1. O14RhRu3Tl4 (space group #53): r²SCAN shear modulus 81 GPa, Young's modulus 210 GPa
2. Cu16GaB15S32 (space group P-4): r2SCANh volume 14.3 Å³ per atom
3. melilite-type Ba2Ge2MgO7: r2SCAN+rVV10 density 4.78 g/cm³, energy above competing phases -9 meV/atom, cohesive energy 5.51 eV/atom
4. In (space group Cmcm): r2SCAN+rVV10 mean surface energy of the equilibrium shape 0.56 J/m², share of the equilibrium shape on its main form of face 28 %, flatness of the equilibrium shape 1.01, elongation of the equilibrium shape 1.12, sphericity of the equilibrium shape 0.95, formation energy of a 5 nm particle 0.109 eV per atom [observed: In (I4/mmm): mean surface energy 0.63 J/m² (generally measured just below the melting point)]
5. Ca3GeS2Se2 (space group #9): G0W0@r2SCAN (with r2SCAN's spin-orbit coupling added) calculated least direct gap by G0W0 with spin-orbit coupling 2.02 eV, calculated excess of the least direct gap over the band gap by G0W0 with spin-orbit coupling 0.00 eV
6. As4CdIn4Te (space group #164), (0001) surface plane: r2SCAN+rVV10 surface energy 0.22 J/m²
7. AsInO4 (space group #63): G0W0@r2SCAN calculated band gap by G0W0 4.36 eV
8. B5CMn6 (space group #38), (311) surface plane: r²SCAN surface energy 2.17 J/m²